crystal, symmetry, case, theory, remark, result
adlayer of atomic Cl on Al/Cu-terminated η2-CuAl(001) (axes b < c < a), -, slab area 1.23 × 10⁻¹⁴ cm² per cell, rev-vdW-DF2, -, work function at an adsorbate density of 0.8 nm⁻² 4.57 eV; Bader net charge per adsorbed species (mean) at 0.8/nm² -0.84 e; work function at an adsorbate density of 4.1 nm⁻² 5.92 eV; Bader net charge per adsorbed species (mean) at 4.1/nm² -0.80 e; work function at an adsorbate density of 5.7 nm⁻² 5.96 eV; Bader net charge per adsorbed species (mean) at 5.7/nm² -0.78 e
Q³ α-cristobalite SiO2(101) surface (4.9 SiOH nm⁻²), -, "band of the bend of CH bonded to two C and Hf (mixed with the C-C stretch of CH bonded to two C and Hf; the highest in wavenumber of 6 such; 4 modes per cell) at the reacting site after the step O-H* + HfCp2Cl2 → O-Hf(C5H5)2Cl* + HCl, computational cell 1.6 nm² in area", rev-vdW-DF2, not checked against measurements; the product may have lower forms, IR band intensity per simulation cell (electric field along the surface normal) 3.2 km/mol
short-circuited TiN(111)/Hf0.5Zr0.5O2(001)/TiN(111) capacitor with a polar Pca2_1 film and Ti-terminated electrodes, -, "8 cation planes across the film, ordered alloy, misfit taken up by straining the rock-salt TiN, abrupt single-domain approximation, P measured from cubic fluorite, 1/2 N inserted per terminal cation at the top interface, downward polarization", HSE06 band edges on the r2SCAN+rVV10 line-up, this method missed its lab check; the film became distorted at an interface, conduction-band offset from the electrode Fermi level (P toward the interface) 0.79 eV
"m-HfO2 (-111) slab in vacuum (P21/c, 6 cation layers)", -, "H2O coverage of 2 per face, 2 La in place of Hf and 1 missing O per 44 Å² cell, dopants in the second cation plane from the surface", LDA on r2SCAN+rVV10 geometries, not checked against measurements; sensitive to the arrangement of H, doping-induced change in the vacuum level difference (dopant-side surface minus opposite surface) -0.36 eV
(0001)-oriented α-Al2O3 with a hydroxylated surface (15.3 bridging OH sites/nm²), -, "band of the O-H stretch of hydrogen-bonded OH bonded to two Al (the lower in wavenumber of 2 such; 2 modes per cell) at the reacting site before the step O-SiMe3* + TiCl4 → O-TiCl3* + SiMe3Cl (earlier: SiMe3(NMe2) binds at O-H and loses NMe2 as HNMe2), computational cell 1.4 nm² in area", rev-vdW-DF2, such values missed their lab check in r2SCAN+rVV10, ω_harm (intensity-weighted mean) 3434 cm^-1
"hydroxylated hexagonal La2O3(0001), with 10.0 OH per nm²", -, "etch step HCl(g) → Cl (on 2 La) + H (on 1 OH) (HCl splitting its H-Cl bond, starting over La and O), 1.20 nm² cell", rev-vdW-DF2//r2SCAN+rVV10, "not checked against measurements; the surface has many forms, and lower ones may exist; the surface is metastable, as it has a lower form", reaction energy from separated reactants to product -1.44 eV
Me-amd adsorbed on Ru(10-15) precovered with 13.3 O per nm², -, "1.35 nm² cell, Me-amd: N,N'-dimethylacetamidinate", r2SCAN+rVV10//rev-vdW-DF2, "the same calculation in rev-vdW-DF2 missed its lab check on clean surfaces; the layer rearranges into a higher form than its reference, and a lower one may exist; the search may have missed a lower arrangement of the layer", E_f [CH4(g)/NH3(g)/H2(g) reference] 3.22 eV; weakening of adsorption relative to the clean surface (positive if weaker) 0.99 eV
"Hf0.5Zr0.5O2 in the polar orthorhombic Pca2_1 structure with Gd replacing 6.25% and Ti replacing 3.12% of the cations, charge-balanced by vacancies on 1.56% of the O sites", -, "no applied stress, random alloy modelled by one Zr15Hf14Gd2TiO63 SQS, single-domain, axis convention: 1 the longest axis, 3 parallel to P on the fluorite-referenced branch", r2SCAN+rVV10, -, clamped-ion component C33 of the elastic tensor 432 GPa
bare monoclinic HfO2(001), -, "S atom (bonded to 2 H, and to Hf of the surface; donating an H bond to O) of intact adsorbed H2S, coverage 0.95 per nm²", r2SCAN ΔSCF on r2SCAN+rVV10 geometries, "its lab check passed, but had no case like this; the surface is metastable, as it has a lower form; at best metastable, as a reacted form is lower", "S 2p3/2 BE (vs. E_vac of the adsorbate-free surface, one-point calibration to experiment) 169.49 eV"
"N-substituted InAs (F-43m, As-site dopant fraction 6.25%, dopant concentration 1.1×10²¹ cm⁻³)", -, "periodically arranged neutral impurities, cell dimensions from r2SCAN+rVV10 for the undoped crystal, no spin-orbit interaction", TASK on r2SCAN geometries, not checked against measurements, "energy shift on doping of the lowest component of the split conduction band minimum -0.568 eV; spectral weight carried by the lowest level arising from the conduction-band-edge splitting 83 %; ΔEC on doping, 2nd-lowest sublevel of the split edge 1.879 eV; spectral weight of the first excited sublevel of the split conduction band minimum (CBM) 14 %"
"reactant complex (RC) for HfI4 + HN(CH3)2 → Hf(N(CH3)2)I3 + HI (protolysis, gas phase)", -, singlet state, r2SCAN-D4//ωB97X-D3(BJ), not checked against measurements, enthalpy at 298 K with respect to the infinitely separated reactants -87.8 kJ/mol
α-quartz GeO2, P3121, "vacancy–hydrogen defect pair (Vac_Ge–H_i), charge state -1, C1 symmetry", PBEsol at r2SCAN's lattice, -, "length of the H–O bond at the defect center in a supercell of 72 lattice sites with single-k-point sampling 1.065 Å; d(H···O) to the closest acceptor faced by the defect H (72-site supercell, 1 k-point) 1.463 Å; bond length r(O–O) in the defect center (72-site supercell, one k point) 1.459 Å"